DFT results

ordered PbZr0.5Ti0.5O3 (space group R3m, rhombohedral), substitutional In impurity at the Pb site, on the 3a site with 9 O neighbours at a mean 2.77 Å by HSE06 (remark: not checked against measurements) => max. stable charge state q 1 e, lower end of the stable charge-state range -1 e
h-boron nitride, substitutional vanadium impurity at the B site by DD-RSH-CAM (remark: this method missed its lab check) => max. stable charge state q 2 e
sapphire (alumina), substitutional As impurity at the O site by HSE06 (remark: a further charge may be stable; not checked against measurements) => max. stable charge state q 5 e, lower end of the stable charge-state range -1 e
zinc-blende silicon carbide, Li interstitial by DD-RSH-CAM (remark: a lower state may be missing; this method missed its lab check) => max. stable charge state q 1 e, lower end of the stable charge-state range 0.00 e
CuAu-ordered Ga0.5Al0.5As, substitutional Na impurity at the Al site, an ordered alloy by HSE06 (remark: a further charge may be stable) => max. stable charge state q 0.00 e, lower end of the stable charge-state range -2 e
zinc-blende indium arsenide, Si interstitial by HSE06 (remark: a lower state may be missing; this method missed its lab check) => max. stable charge state q 2 e, lower end of the stable charge-state range 0.00 e
zinc-blende ZnSe (space group F-43m, cubic), substitutional Ag impurity at the Zn site by r2SCAN with HSE06 band edges (remark: a further charge may be stable; this method missed its lab check) => max. stable charge state q 0.00 e, lower end of the stable charge-state range -1 e
B-Ta2O5 (space group C2/c), H on O's site, on the 8f site with 2 Ta neighbours at a mean 1.92 Å by DD-RSH-CAM (remark: a further charge may be stable; this method missed its lab check) => max. stable charge state q 1 e, lower end of the stable charge-state range 0.00 e
cuprite (cuprous oxide), Cl interstitial by HSE06 (remark: a lower state may be missing; a further charge may be stable; this method missed its lab check) => max. stable charge state q 0.00 e, lower end of the stable charge-state range -1 e
single B atom adsorbed on a suspended 2H-WS2 monolayer by dielectric-dependent range-separated hybrid r2SCAN => upper limit of the stable charge-state range 1 e, lowest accessible stable charge state q -1 e
rutile (titanium dioxide), substitutional Mo impurity at the Ti site by DD-RSH-CAM => max. stable charge state q 2 e, lower end of the stable charge-state range -1 e
monoclinic arsenic triselenide (space group P21/c, monoclinic), Cu interstitial by HSE06 (remark: a lower state may be missing; this method missed its lab check) => max. stable charge state q 1 e, lower end of the stable charge-state range -1 e